Pd5Ag6 (C2/m, #12); r2SCAN; permittivity at 633 nm (ε1) -6.0; permittivity at 633 nm (ε2) 16
AgC2N3 (silver dicyanamide) (Pnma, #62); HSE06; calculated least direct gap 4.99 eV; calculated band gap with spin-orbit coupling 4.67 eV
CsBeBr3 (C2/m); r²SCAN+rVV10; mean Bader charge (Cs) 0.86 e; mean Bader charge (Be) 1.69 e; mean Bader charge (Br) -0.85 e
Sr4Zn3In (Pmm2, #25); r2SCAN; wavelength (dip in reflectance) 570 nm; reflectance (dip in reflectance) 46 %